First-principles data

* C24H40O2 (P-1): r²SCAN+rVV10 ΔH_f -0.14 eV/atom
* Zr3Au4Zn2 (C2/m): r2SCAN (remark: metallic, and in good metals electrons carry most of the heat) B/G ratio 2.68, P-wave velocity V_P 4.09 km/s, transverse sound velocity 2.04 km/s, average elastic wave velocity v_m 2.29 km/s, Θ_D 262 K, glass limit of κ_lat 0.67 W/mK
* InNiTh (P-62m): r2SCAN ⟨V_Bader⟩(Th) 23.8 Å^3, ⟨V_Bader⟩(Ni) 18.4 Å^3, ⟨V_Bader⟩(In) 22.1 Å^3
* InCo4Nb (F-43m): r2SCAN interband part of Im ε(ω) at a photon energy of 0.5 eV 79, interband part of Im ε(ω) at a photon energy of 0.75 eV 75, interband part of Im ε(ω) at a photon energy of 1 eV 70, interband part of Im ε(ω) at a photon energy of 1.25 eV 43, interband part of Im ε(ω) at a photon energy of 1.5 eV 35, interband part of Im ε(ω) at a photon energy of 2 eV 23
* Sc4GeSbSe2 (P2/m): r2SCAN (remark: metallic, and in good metals electrons carry most of the heat) B/G ratio 1.55, P-wave velocity V_P 5.37 km/s, transverse sound velocity 3.16 km/s, average elastic wave velocity v_m 3.50 km/s, Θ_D 373 K, glass limit of κ_lat 0.83 W/mK
* Cu2AsBr5 (P1): HSE06 calculated smallest direct band-gap energy E_g,dir 2.02 eV, calculated band gap with SOC 1.75 eV
* VLi2Cs2Te4 (C222): r²SCAN+rVV10 electric field gradient (EFG) V_zz at cesium nuclei -4.03 ×10²¹ V/m², quadrupole asymmetry parameter for cesium 0.75, Cs quadrupolar coupling magnitude 0.335 MHz, highest NQR transition frequency for Cs 0.067 MHz, electric field gradient (EFG) V_zz at vanadium nuclei 5.74 ×10²¹ V/m², quadrupole asymmetry parameter for vanadium 0.11
* YLaAsSe (R3m): r²SCAN+rVV10 (remark: metallic, and in good metals electrons carry most of the heat) B/G ratio 1.68, P-wave velocity V_P 4.83 km/s, transverse sound velocity 2.78 km/s, average elastic wave velocity v_m 3.09 km/s, Θ_D 309 K, glass limit of κ_lat 0.65 W/mK
* Ga2PtRhLa (P4/nmm): r2SCAN (remark: metallic, and in good metals electrons carry most of the heat) B/G ratio 3.61, P-wave velocity V_P 4.20 km/s, transverse sound velocity 1.89 km/s, average elastic wave velocity v_m 2.13 km/s, Θ_D 237 K, glass limit of κ_lat 0.62 W/mK
* MnNiCuTe3 (P21/m): r²SCAN+rVV10 D(E_F) with spin-orbit interaction 0.44 per eV per atom
* CsRb3O2 (Pn-3m): r²SCAN+rVV10 m_e* (DOS) 0.37 m_0, 300 K effective density of conduction-band states N_C 5.5e+18 cm⁻³, gap to the next-higher conduction band 0.71 eV, hole effective mass m_p* 3.4 m_0, DOS effective mass m*_DOS (holes) 6.2 m_0, effective density of states in the valence band at 300 K 3.9e+20 cm⁻³
* UCdRbBr6 (P-31c): r²SCAN+U average volume per atom 39.5 Å³/atom
* Rh3Sc2Ge5 (Cmc21): r2SCAN ΔH_f -0.72 eV/atom
* Al3Pd2Ti (P4/mmm): r2SCAN (remark: metallic, and in good metals electrons carry most of the heat) carrier thermal conductivity at 300 K according to the Wiedemann–Franz law 41 W/mK, B/G ratio 2.29, P-wave velocity V_P 6.08 km/s, transverse sound velocity 3.19 km/s, average elastic wave velocity v_m 3.57 km/s, Θ_D 433 K, glass limit of κ_lat 1.1 W/mK
* InZrSc2O (P4/mmm): r2SCAN ΔH_f -1.49 eV/atom
* Sc5Ga4 (C2/m): r2SCAN ⟨V_Bader⟩(Sc) 13.3 Å^3, ⟨V_Bader⟩(Ga) 29.2 Å^3
* In2MgSc (Cmcm): r2SCAN 450 nm reflectance 55 %, 550 nm reflectance 58 %, 633 nm reflectance 60 %, 650 nm reflectance 60 %
* Ca6Zn5Ga (Cmmm): r2SCAN density of states at the Fermi energy 0.60 per eV per atom
* FeV5P6O24 (P1): HSE06 calculated bandgap energy 1.97 eV
* MoWNa2O6 (P21/c): r²SCAN+U average volume per atom 11.5 Å³/atom
* Mo5Cs2O16 (C2/c): r2SCAN m_e* 9.20 m_0
* Zr3Ru (Cmcm): r2SCAN ⟨V_Bader⟩(Zr) 19.3 Å^3, ⟨V_Bader⟩(Ru) 25.9 Å^3
* Ba3BO3As (P63/mmc): r2SCAN average Bader charge of Ba 1.46 e, average Bader charge of B 2.39 e, average Bader charge of As -1.96 e, average Bader charge of O -1.61 e
* Cr2V4Ge3C3 (C2/c): r2SCAN V–C nearest-neighbor distance 2.02 Å, Cr–C nearest-neighbor distance 2.04 Å, Cr–Ge nearest-neighbor distance 2.57 Å
* RhNiCa2O6 (P21/c): r²SCAN+U ΔH_f -1.92 eV/atom
* HfTi2ZnN (P4/mmm): r2SCAN electric field gradient (EFG) V_zz at nitrogen nuclei 0.85 ×10²¹ V/m², quadrupole asymmetry parameter for nitrogen 0.00, N quadrupolar coupling magnitude 0.421 MHz, highest NQR transition frequency for N 0.315 MHz
* CoK2O2 (P21/c): r²SCAN+U electric field gradient (EFG) V_zz at cobalt nuclei 3.75 ×10²¹ V/m², quadrupole asymmetry parameter for cobalt 0.24, Co quadrupolar coupling magnitude 38.1 MHz, highest NQR transition frequency for Co 8.12 MHz
* PdNiLa2Sb2 (P-6m2): r2SCAN Ni quadrupolar coupling magnitude 14.8 MHz, highest NQR transition frequency for Ni 7.39 MHz, electric field gradient (EFG) V_zz at palladium nuclei 15.7 ×10²¹ V/m², quadrupole asymmetry parameter for palladium 0.00, Pd quadrupolar coupling magnitude 250 MHz, highest NQR transition frequency for Pd 75.0 MHz
* Sr2Ge2Sb (P4/mbm): r²SCAN+rVV10 spectral position of the reflectivity minimum 420 nm, minimum reflectance of the dip 42 %
* Na5Li3Cl8 (R-3m): r2SCAN energy spacing of the two uppermost valence bands 0.00 eV
* UInCsBr6 (P-31c): r²SCAN+U calculated bandgap energy 1.41 eV
* Pt2LaSi2 (P4/nmm): r2SCAN La 5d PDOS at E_F (states/eV/La atom) 0.71, La 4f PDOS at E_F (states/eV/La atom) 0.091, Pt 5d PDOS at E_F (states/eV/Pt atom) 0.32, Si 3p PDOS at E_F (states/eV/Si atom) 0.38